| compound | system | functional | result |
|---|---|---|---|
| initially clean Al(111) with 4.8 O atoms added per nm² | recoil ejection of O from the surface, O atom 0.01 Å below the topmost atom, with 3 O-Al bonds to the surface, 9.763 eV recoil along the outward surface normal, 0.83 nm² cell, 0 K, single trajectory | r2SCAN molecular dynamics | kinetic energy of the O along the normal (at 5.07 fs) 8.51 eV; kinetic energy of the O along the normal (at 10.79 fs) 5.87 eV; kinetic energy of the O along the normal (at 16.62 fs) 3.81 eV; kinetic energy of the O along the normal (at 25.4 fs) 2.48 eV; kinetic energy of the O along the normal (at 36 fs) 1.76 eV; kinetic energy of the O along the normal (at 46.19 fs) 1.37 eV |
| bare tetragonal SrTiO3(001), TiO2-ended | recoil ejection of O from the surface, kick along the outward normal to the O atom, which has 2 O-Sr and 2 O-Ti bonds to the surface and is outermost, 1.21 nm² cell at 0 K, one trajectory after a recoil of 10.23 eV | r2SCAN molecular dynamics | kinetic energy of the O along the normal (at 54.08 fs) 0.93 eV; kinetic energy of the O along the normal (at 69.53 fs) 0.62 eV |
| adsorbate-free Cu2O(111) | recoil ejection of O from the surface, O atom 0.01 Å below the topmost atom, with 3 O-Cu bonds to the surface, 7.197 eV recoil along the outward surface normal, 1.24 nm² cell, 0 K, single trajectory | r2SCAN molecular dynamics | kinetic energy of the O along the normal (at 5.94 fs) 5.97 eV; kinetic energy of the O along the normal (at 12.99 fs) 3.43 eV; kinetic energy of the O along the normal (at 23.17 fs) 1.52 eV; kinetic energy of the O along the normal (at 34.65 fs) 0.98 eV; kinetic energy of the O along the normal (at 51.74 fs) 0.62 eV; kinetic energy of the O along the normal (at 72.74 fs) 0.45 eV |